compound	space group	case	functional	remark	result
L12 ScAl₃	-	titanium on the aluminum site	RPBE	not checked against measurements	rate of change of the formation energy with uniaxial-stress tensile strain along [100], highest value over orientations -8 meV/%
non-crystalline HfO₂ with 6.7 surface OH groups per square nanometer	-	reaction [C6H6N]* + MoO2Cl2 → Cl* + [C6H6N]MoO2Cl at a full inhibitor layer of aniline (bound by aniline + OH* → C6H6N* + H2O; 4.2 per nm²), less one molecule per cell,, 1.19 nm² slab cell, gas phase at 10 Pa	transition-state theory on HSE06-D3(BJ)//r2SCAN+rVV10	not checked against measurements; from a constrained structure, not a true saddle; one patch of a glass that a learned potential made; the constraint may raise the top; with estimated vibrations	log10 of the surface reaction rate constant relative to the adsorbed state, k in s⁻¹, T = 400 °C 3.6
amorphous SiO2 with 4.1 Si-CH3 per nm²	-	reaction Hf(MeCp)2Me(OMe) → Hf(MeCp)2(OMe)* + Me* (opening one of the surface's Si-O bonds; Hf(MeCp)2Me(OMe) = methoxo(methyl)bis(methylcyclopentadienyl)hafnium), 1.45 nm² cell, gas at 10 Pa	transition-state theory on r2SCAN+rVV10	this method missed its lab check on sticking probabilities; a lower path may exist; may include the release of crowding strain; one patch of a glass that a learned potential made; the slab may have a lower form	Arrhenius E_a of the reaction from the adsorbed state at 250 °C 2.04 eV; log10 of the first-order pre-exponential factor for reaction of the adsorbed species in s⁻¹ at 250 °C 10.5; log10 of the surface reaction rate constant relative to the adsorbed state, k in s⁻¹, T = 250 °C -9.1; log10(k_−1/s⁻¹) for the reverse step at 250 °C -9.9; log10 of the reaction probability per impingement at T = 250 °C -21.6
gaseous Cr(CO)2	-	name: dicarbonylchromium	ωB97M-V//ωB97X-D3(BJ)	spin-contaminated	positive-ion energy change on relaxing from the neutral's geometry -0.41 eV
tBuNH2 adsorbed on bare Si(100), with buckled dimers (p(2×2))	-	molecularly adsorbed at 0.85 per nm²	RPBE-D3//r2SCAN+rVV10	the same calculation in r2SCAN+rVV10 missed its lab check	E_ad (negative values indicate attraction to the surface) -1.59 eV
amorphous multicomponent oxide with In, Ga and Zn cations in a mole ratio of 1:1:2	-	O atom (bonded to 1 In, 1 Ga and 2 Zn; to 1 In, 1 Ga and 1 Zn without the defect; 2.76 Å from the defect) at interstitial H (charge -1; as H on metal; nearest metals Zn at 1.7 Å, In at 2.0 Å, Zn at 2.5 Å, Ga at 3.1 Å and Zn at 3.1 Å)	r2SCAN meta-GGA	such values missed their lab check; a learned potential made the glass; usually not the lowest form at this charge	NQCC C_Q for ¹⁷O -2.30 MHz; EFG asymmetry parameter η 0.74
gas-phase ion-pair formation e⁻ + GeMe2(SiH3) → GeMe2⁺ + SiH3⁻ + e⁻	-	-	PBE0-D3(BJ)//ωB97X-D3(BJ)	not checked against measurements	0 K thermochemical threshold energy 8.42 eV
wurtzite GaN	P63mc	interstitial Pt, in the lowest form on its migration path	DFT (PBEsol)	not checked against measurements	lowest principal elastic dipole moment at charge 0 (positive sign: defect expands the lattice) 22.9 eV; middle principal value of the elastic dipole tensor P_ij at q = 0 (positive = expands the crystal) 23.4 eV; P_1 in the 0 charge state (elastic dipole principal values ordered P_1 ≥ P_2 ≥ P_3, positive for dilatation of the crystal) 32.8 eV
amorphous In-Ga-Zn oxide (In:Ga:Zn = 2:3:1)	-	O vacancy (charge +1; the missing O was bonded to 1 In, 1 Ga and 1 Zn; nearest metals In at 1.9 Å, Zn at 2.3 Å, Ga at 2.6 Å, In at 3.0 Å and In at 3.2 Å)	HSE06 on r2SCAN geometries	not checked against measurements; a learned potential made the glass; this form is never the stable one in HSE06	standard deviation of the complete electron paramagnetic resonance line shape from hyperfine coupling to indium, gallium and hydrogen nuclei 720.9 mT; standard deviation of the full EPR spectrum due to In, Ga and H hyperfine splittings excluding the largest-contributing nucleus 12.1 mT; spin-density participation ratio normalised to a cell of about 170 atoms 0.019
HfO₂ (polar orthorhombic Pca2₁) doped with Ca on 3.12% of the cation sublattice and charge-balanced by vacancies on 1.56% of O sites	-	(111)-oriented film at -1% biaxial strain, single Hf₃₁CaO₆₃ special quasirandom structure	r2SCAN+rVV10	-	mean q_B(Ca) 1.57 e; mean q_B(Hf) 2.73 e; mean q_B(O) -1.37 e
reaction TiCpCl3* + SiH3* → TiCpCl2* + SiH3Cl* on Si-terminated TiSi(210) (axes b < c < a)	-	-	rev-vdW-DF2	this method puts whole depositions too far uphill	reaction energy with each species adsorbed separately -0.30 eV
Ru	P63/mmc	step along [0001] on the (10-10) surface, unreconstructed, terrace ending in a close pair of planes, one layer high, from the vicinal (4-1-30) surface with terraces 9.4 Å wide, second lowest-energy edge termination in PBEsol, whose least coordinated atom is Ru with 5 neighbours	DFT (PBEsol)	-	decrease in step formation energy per step period upon structural relaxation 373 meV; additional missing neighbours per period along the step compared with the terraces (within 3.15 Å) 5; step-edge repeat length 4.24 Å; step height 2.33 Å
amorphous multicomponent oxide with In, Ga and Zn cations in a mole ratio of 1:3:2	-	Zn atom (bonded to 4 O; 3.55 Å from the defect) at an O vacancy holding two H (charge +2; as one H on metal and a hydroxyl; the missing O was bonded to 2 Ga and 1 Zn; nearest metals Ga at 1.9 Å, Ga at 2.0 Å, Zn at 2.9 Å, Ga at 3.3 Å and Ga at 3.3 Å)	HSE06 on r2SCAN geometries	such values missed their lab check; a learned potential made the glass	zinc-67 quadrupolar coupling C_Q -35.4 MHz
cubic AlRu	Pm-3m	freestanding (110) thin film (t = 0.63 nm), 3 layers of atoms, upper face decorated with ordered nitrogen adatoms at an areal density of 7.9 nm⁻²	r2SCAN meta-GGA	-	density of states at the Fermi energy per conductor atom 0.564 states/(eV atom)
reaction Mo(CO)6* → Mo(CO)5* + CO* on Si-terminated tetragonal MoSi2(112) precovered with 15.7 Si per nm²	-	surface cell area 1.65 nm²	optB88-vdW//rev-vdW-DF2	the same calculation in rev-vdW-DF2 missed its lab check on clean surfaces' barriers; the barrier may be far too high, as the path may not begin at the reactant's lowest pose; the surface itself rearranges; the layer rearranges into a lower form than its reference; the search may have missed a lower arrangement of the layer; the layer is metastable; the barrier may be far too high, as the top wasn't joined to the reactant; no saddle, as the path falls straight to the products	highest energy on the proposed pathway, relative to the vapor-phase reactant -0.91 eV
amorphous multicomponent oxide with In, Ga and Zn cations in a mole ratio of 1:1:4	-	Ga atom (bonded to 4 O; 3.95 Å from the defect) at interstitial H (charge -1; as a hydroxyl; nearest metals Ga at 2.5 Å, Zn at 2.6 Å, Zn at 2.6 Å, In at 2.6 Å and Zn at 2.7 Å)	HSE06 on r2SCAN geometries	such values missed their lab check; a learned potential made the glass; it may ionize in a larger cell; metals trap two of the electrons, and in HSE06 such forms are almost never as stable as charge +1	⁷¹Ga quadrupole coupling C_Q (eQV_zz/h) -10.3 MHz
regular near-interface Si–Si bond in SiO₂/Si₀.₇₅Ge₀.₂₅(001) (Si₀.₇₅Ge₀.₂₅ pseudomorphic to Si)	-	1.6 Å into the Si0.75Ge0.25 from interface 1, total charge 0, reaction: Si-Si + HF → Si-F + H-Si	HSE06 + transition-state theory with a kT/h prefactor	one path at one site in one model; not checked against measurements	log10(k_forward [s⁻¹]), ZPE included, at 125 °C -12.4; log10(k_forward [s⁻¹]), ZPE included, at 400 °C -1.9
initially bare Cu(111), then modified (added H: 18.2 per nm²)	-	recoil ejection of H from the surface, kick along the outward normal to the H atom, which has 3 H-Cu bonds to the surface and is outermost, 0.66 nm² cell at 0 K, one trajectory after a recoil of 2.491 eV	r2SCAN molecular dynamics	-	restoring force F acting on the recoiling H atom at 2.55 fs 1.75 eV/Å; restoring force F acting on the recoiling H atom at 5.75 fs 1.89 eV/Å; restoring force F acting on the recoiling H atom at 10.77 fs 0.56 eV/Å; restoring force F acting on the recoiling H atom at 16.95 fs 0.23 eV/Å
a-InGaZnO₄ cooled at a rate of 270 × 10¹² K/s	-	Zn atom (neighbours O at 2.06, 2.08, 2.26 and 2.31 Å; H at 1.67 Å; nearest metal Zn at 3.14 Å; 1.67 Å from the defect) at an O vacancy holding two H (charge 0; as two H on metals; the missing O was bonded to 2 In and 2 Zn; nearest metals Zn at 1.8 Å, Zn at 2.0 Å, In at 2.2 Å, Ga at 3.4 Å and Ga at 3.5 Å)	r2SCAN meta-GGA	such values missed their lab check; a learned potential made the glass; includes a lasting rearrangement of the glass	zinc-67 quadrupolar coupling C_Q -18.7 MHz; EFG asymmetry parameter η 0.39
a free-standing (111) film of 8 cation layers cut from monoclinic (P21/c) ZrO2	-	with 4 H2O taken up on each face per 49 Å² cell	r2SCAN+rVV10	not checked against measurements	mean cation–O bond length for 3-coordinate O at the surface 2.12 Å; average Bader charge of 3-fold coordinated surface O -1.31 e; mean cation–O bond length for 4-coordinate O at the surface 2.19 Å; average Bader charge of 4-fold coordinated surface O -1.35 e; mean d(M–OH) for surface OH bonded to 1 cation 2.13 Å; average Bader charge on surface OH species coordinated to 1 metal atom -0.70 e
bare Mo(110)	-	surface Mo atom (bonded to H and 10 Mo; level with the adsorbate-free surface's top heavy atom; one of 2 alike) beside reacted BuSH (split into C4H9S (on Mo) and H (on Mo)), coverage 0.89 per nm²	r2SCAN on r2SCAN+rVV10 geometries	other products may be lower	Bader charge on Mo in the ground state 0.07 e; Bader charge on Mo in the core-hole state, including the charge of the hole -0.36 e
OH⁺ + LaI₂ + 2e⁻ fragmentation channel of gas-phase LaI₂(OH) under electron impact	-	-	B2GP-PLYP-D3(BJ)//ωB97X-D3(BJ)	not checked against measurements	0 K thermochemical threshold energy 18.27 eV
reaction Rh(C2H4)2(acac)(g) + 9/4 HCHO(g) → Rh(s) + 7/2 C2H4(g) + 17/4 CO(g) + 11/4 H2(g)	-	acac: acetylacetonate	CCSD(T) with measured sublimation enthalpies	-	enthalpy change of the reaction at 298 K 2.11 eV
RuO₄/diamond(100)-(2×1) with one H on every dimer atom	-	molecularly adsorbed at 0.99 per nm²	r2SCAN+rVV10	not checked against measurements; the gap nearly closes, so it's sensitive to the cell and method	E_ad (negative values indicate attraction to the surface) -0.45 eV